| formula | symmetry | system | functional | result |
|---|---|---|---|---|
| FeRbF<sub>6</sub> | R-3, #148 | wavelength: 193 | HSE06 with independent particles | HSE06 absorption coefficient at 193 nm 58.32 per μm; ε<sub>∞</sub> (HSE06-IPA) 2.94; Abbe number ν<sub>d</sub> calculated with HSE06 bands 15.4 |
| (110)-oriented Rb<sub>4</sub>O surface | I4/mmm, #139 | - | r2SCAN+rVV10 | electron work function 2.0 eV |